Simulation summary

When Au substituting for Pd (site 1 of 4) in Hf2Pd9Sn (P4/mmm) (1 in 18) is calculated with r²SCAN, the substitution energy E_sub is 0.80 eV.
We ran r²SCAN on a (100)-oriented surface of orthorhombic Y₃ZnN (Cmcm, No. 63) (3.5 Å film) and found that its electron work function is 2.77 eV.
When hexagonal LaGa₂ (P6/mmm, No. 191) is calculated with GGA-PBEsol, the electronic density of states near the Fermi level (within about 0.4 eV) is 0.633 states/eV per atom, the Voigt–Reuss–Hill shear modulus is 56.62 GPa, the Young's modulus (Voigt–Reuss–Hill average) is 135.4 GPa, the stiffness matrix element C11 is 166.0 GPa, the stiffness matrix element C12 is 41.42 GPa and the stiffness matrix element C13 is 40.36 GPa.
We ran HSE on the (100) surface of LaPdSb2 (P4/nmm) (4.5 Å film) (remark: doubtful: it includes the strain energy of another functional's geometry) and found that its E_surf is 0.77 J m⁻².
We ran r2SCAN+SOC on Cd substituting for Ta in TaCr2 (Fd-3m) (1 in 8) and found that its substitution energy E_sub is 1.83 eV.
When a (110)-oriented surface of monoclinic Sr₄Mg₃Zn₂ (C2/m, No. 12) (12.8 Å film) is calculated with r2SCAN+rVV10, the E_surf is 0.75 J m⁻².
We ran r²SCAN on the point defect N_O in tetragonal Cs₃IrO₄ (I4/mmm, No. 139) (1 in 16) and found that its length of lattice vector a is 6.840 Å, its lattice constant c is 7.857 Å, its average distance from the dopant atom to the nearest neighboring atom is 1.715 Å and its ΔV/V (per-atom volumes) is 0.425 %.
When the point defect Ge_Ti in B11 TiAu (1 in 16) is calculated with r2SCAN+rVV10+SOC, the electronic density of states near the Fermi level (within about 0.4 eV) is 0.537 states/eV per atom.
We ran rev-vdW-DF2 on monoclinic Hf₂ZrTiPt₄S₁₆ (C2/m, No. 12) (remark: doubtful: the cell and its end members may not have kept one structure) and found that its mixing energy relative to HfZrPt₂S₈ and HfTiPt₂S₈ in the P2/m structure is -0.562 meV atom⁻¹.
When the point defect v_Si⁰ (site 5 of 5) in monoclinic Sn₃Ge₄Si₅ (Pm, No. 6) (24-atom cell) is calculated with LDA, the calculated ε(lowest unoccupied) − ε(highest occupied) is 0.000 eV.
In the lab, Mn3B4 (Immm) shows a formation enthalpy of -236.4 kJ/mol (orthorhombic, 298 K). We ran SevenNet-l3i5 (machine-learned potential) on Mn3B4 (Immm) and found that its E_form is -0.44 eV per atom.
We ran HSE on monoclinic CoTeBr (C2/m, No. 12) and found that its calculated width of the largest electronic gap close to E_F is 1.343 eV and its calculated ε(lowest unoccupied) − ε(highest occupied) is 1.343 eV.
We ran BEEF-vdW on the point defect Ru_Cr in cubic CrIr₃ (Pm3̄m, No. 221) (1 in 8) and found that its electronic density of states near the Fermi level (within about 0.4 eV) is 0.824 states/eV per atom, its spin polarisation in the vicinity of the Fermi level is 27.91 % and its largest atomic spin magnetic moment is 1.944 μ_B.
When L12 TaCo₃ is calculated with HSE, the electronic density of states near the Fermi level (within about 0.4 eV) is 0.388 states/eV per atom.
When CsNaZnS2 (C2/c) is calculated with GGA-PBEsol, the calculated energy gap is 2.47 eV.
We ran GGA-PBEsol on a (110)-oriented surface of tetragonal IrCoGa₂ (P4/mmm, No. 123) (6.3 Å film) and found that its net spin moment is 0.10 μB per atom.